Compound  Space group  Case  Theory  Result
Cu2CdSnSeTe3  Cm  -1.5% uniaxial strain along [010]  DFT-PBEsol  frequency of the lowest Γ-point optical mode (negative values denote imaginary frequencies) 42.02 cm^-1
Al2InB2N5  Imm2, No. 44  -  MACE-MPA-0+D3(BJ) (machine-learned potential)  frequency of the lowest Γ-point optical mode (negative values denote imaginary frequencies) 120.2 cm^-1
Nb2Zr2CN  P2/m, No. 10  -  DFT-PBEsol  frequency of the lowest Γ-point optical mode (negative values denote imaginary frequencies) 148.2 cm^-1; electron-phonon coupling strength λ 0.237; electronic MFP λe (T = 300 K) 8.709 nm
Rh3Ag2Sb  P-3m1  +2.4% biaxial strain in the (0001) plane, other dimensions held  DFT (r2SCAN)  frequency of the lowest Γ-point optical mode (negative values denote imaginary frequencies) 66.52 cm^-1
WMg2O5  Cmcm, No. 63  -  SevenNet-0 (machine-learned potential)  frequency of the lowest Γ-point optical mode (negative values denote imaginary frequencies) 47.56 cm^-1
SnMg2GeAs4  I-4, No. 82  lattice fixed to that of Cd2SnGeAs4  DFT (r2SCAN)  frequency of the lowest Γ-point optical mode (negative values denote imaginary frequencies) 74.70 cm^-1
GaCdPdBa  R3m, No. 160  under uniaxial strain of -1% in the [0001] direction  DFT (r2SCAN)  frequency of the lowest Γ-point optical mode (negative values denote imaginary frequencies) 63.40 cm^-1
LuHBr2  P63/mmc, No. 194  -  r2SCAN+D3(BJ)  frequency of the lowest Γ-point optical mode (negative values denote imaginary frequencies) 15.40 cm^-1